Computed values

Crystal, Symmetry, System, Functional, Result
Ca2LaAg2Ge2(11-20) slab, R-3m, 6.8 Å film, PBEsol, work function φ 3.33 eV
FeNi6Ge, P4/mmm, -, PBEsol, cell length a 3.514 Å; c-axis length 6.997 Å